r²SCAN run on tetragonal TaSTe(001) slab (I-4m2), film 15.7 angstroms in thickness finished: E_vac − E_F = 4.79 eV
PBE run on orthorhombic BaScGeSi(010) slab (Amm2), film 6.4 angstroms in thickness finished: E_vac − E_F = 3.08 eV
PBE run on orthorhombic Si5C(100) slab (Imm2), film 5.3 angstroms in thickness finished: E_vac − E_F = 5.10 eV
r2SCAN+rVV10 run on monoclinic TaSnS2Se2 (Pm), 2D form, 1-layer-thick film (remark: doubtful) finished: E_vac − E_F = 5.35 eV